With MS-PBEl, we obtain for orthorhombic La5FeAg2 in Pbam a computed bandgap energy of 0.00 eV.

With LDA, we obtain for rhombohedral ordered Sn0.25Ge0.75S1.5Se0.25Te0.25 in R3m (remark: doubtful: it includes the strain energy of another functional's geometry) a mixing enthalpy with respect to R3m Sn4S6SeTe and R3m Ge4S6SeTe of 6.326 meV per atom.

With PBEsol, we obtain for the point defect Li(Pd) in hexagonal SrPdAg4 in P-6m2 (1 of 6 replaced) a density of states within about 0.4 eV of the Fermi energy of 0.330 states/eV per atom.

With SevenNet-l3i5 (machine-learned potential), we obtain for the neutral point defect V(Y) (site 1 of 2) in tetragonal Y3AgGa12 in P4/mmm (pure-element reservoirs, 32-atom supercell) an energy of formation of 2.25 eV.